- ferroelectric o-phase (Pca21) Hf$_{0.5}$Zr$_{0.5}$O$_2$ (001) layer between two grounded Mo (110) contacts, 8 cation planes thick, ordered alloy, bcc Mo strained to fit the film, abrupt single-domain model, polarization counted from cubic fluorite, with W in place of all the outermost cations and 1 O added for each outermost cation at its top interface, polarized toward the top interface, planes counted from the interface that the polarization points away from: r2SCAN+rVV10 (remark: not checked against measurements) LDOS at E$_F$ (cation plane 1) 0.090 per eV per cation, LDOS at E$_F$ (cation plane 2) 0.0053 per eV per cation, LDOS at E$_F$ (cation plane 3) 0.00027 per eV per cation, LDOS at E$_F$ (cation plane 4) 3.5e-05 per eV per cation, LDOS at E$_F$ (cation plane 5) 0.00020 per eV per cation, LDOS at E$_F$ (cation plane 6) 0.0024 per eV per cation
- tetragonal P4mm PbTiO$_3$(001) ferroelectric capacitor with Pt(001) electrodes under short-circuit boundary conditions, 25 cation planes thick, ending in TiO2, fcc Pt strained to fit the film, abrupt single-domain model, planes counted from the interface that the polarization points away from: r2SCAN+rVV10 (remark: not checked against measurements) LDOS at E$_F$ (cation plane 1) 0.051 per eV per cation, LDOS at E$_F$ (cation plane 2) 0.0040 per eV per cation, LDOS at E$_F$ (cation plane 3) 0.0015 per eV per cation, LDOS at E$_F$ (cation plane 4) 7e-05 per eV per cation, LDOS at E$_F$ (cation plane 5) 3.1e-05 per eV per cation, LDOS at E$_F$ (cation plane 6) 2.8e-06 per eV per cation